Formula; Symmetry; System; Functional; Mean isomer shift against CaSnO3 or SnO2 [mm/s]
YNiSn4; Cmmm; 119Sn Mössbauer parameters; r2SCAN; 2.07